Calculated properties

compound  space group  system  method  remark  result  experiment
Hf4NO  P-1  neutral V_Hf (next to 1 N and 2 O), supercell size: 36 atoms, reference: pure elements  HSE06  doubtful: it includes the strain energy of another functional's geometry  formation energy E_f 3.4 eV  -
Sc3Ru2Pt  -  film, in (101) orientation,, ~12 Å thick ({310} of the parent cubic lattice), outermost Ru replaced by Rh  r2SCAN  doubtful  density of states N(E) averaged over approximately EF ± 0.2 eV 0.479 states/eV per atom  -
Th2S3-type Ti2O3  Pnma  -  r²SCAN+rVV10  -  theoretical maximum bandgap in the neighbourhood of the Fermi energy 0.267 eV; theoretical HOMO-LUMO gap 0.267 eV  Ti2O3 (corundum, R-3c): band gap 0.2 eV (298 K)
FeZn2(001) surface  I4_1/amd  5.4 Å thick film  r2SCAN  -  surface energy per unit area 1.9 J m-2  -
Zn2PBr  I-42d  -  r2SCAN  -  unit cell dimension a 5.708 Å; unit-cell parameter c 11.51 Å  -
SrCuInSe3  P2_1/m  -  HSE06  -  theoretical band-gap energy 1.1 eV  -
Ru2CoNi3Al6  P3m1  neutral V_Ni (site 1 of 3), simulation box of 36 atoms  r2SCAN  -  avg. 1NN radial relaxation around the defect (+ outward, − inward) -0.050 Å; maximum host-atom displacement Δr_max 0.056 Å  -
Cs2SrMgBi2  P-4m2  neutral V_Sr, simulation box of 24 atoms  PBEsol  -  total magnetization of the cell 2 μ_B; largest atomic spin magnetic moment 0.223 μ_B  -
ZrV4Ru5  P4/mmm  -  HSE06  -  theoretical band-gap energy 0.0 eV  -
AuGaS2  R-3m  (11-20) surface, 7.2 Å film  optB86b-vdW  -  ionization energy 6.2 eV  -
SrHN(110) surface  I4mm  10.6 Å thick film  PBEsol  -  surface energy per unit area 0.2 J m-2  -
CrAuSe4  P2/m  Ta_Cr, sublattice concentration 1/4  WC  doubtful: it includes the strain energy of another functional's geometry  ΔE_sub 0.0 eV  -